DFT results

r2SCAN+D4 gives alpha-HfNI an energy above the convex hull of competing phases of -123 meV/atom.
r²SCAN gives HfZr2N3 (space group R-3m) an energy above the convex hull of competing phases of 32 meV/atom.
r²SCAN gives LiLaSb2 (space group P4/nmm) an energy above the convex hull of competing phases of -35 meV/atom and a total density of states (TDOS) at EF of 0.15 per eV per atom.
rev-vdW-DF2 predicts that Lu2NCl2 (space group P-3m1) has an energy above the convex hull of competing phases of -45 meV/atom and a total density of states (TDOS) at EF of 0.23 per eV per atom.
r²SCAN predicts that KAuF4 (space group No. 140) has an energy above the convex hull of competing phases of -109 meV/atom.
r²SCAN gives Rb2Ti3O7 (space group C2/m) an energy above the convex hull of competing phases of 60 meV/atom.
r2SCAN+rVV10 predicts that LiSi2P5 (space group C2/m) has an energy above the convex hull of competing phases of 37 meV/atom.
r²SCAN gives Cs2LuF5 (space group No. 44) an energy above the convex hull of competing phases of 50 meV/atom.